Calculated properties

amorphous Ga$_2$O$_3$ (a-Ga$_2$O$_3$), Ga atom (with a share of the trapped electrons; neighbours O at 1.87, 1.88 and 1.91 Å; nearest metal Ga at 2.50 Å; 1.5 Å from the defect) at an O vacancy (charge 0; the missing O was bonded to 3 Ga; nearest metals Ga at 1.5 Å, Ga at 1.6 Å, Ga at 2.1 Å, Ga at 3.2 Å and Ga at 3.4 Å) by HSE06 on r2SCAN geometries (remark: such values missed their lab check; a learned potential made the glass) => nuclear quadrupole coupling constant C_Q of ⁷¹Ga -20.1 MHz, asymmetry parameter η of the electric field gradient tensor 0.54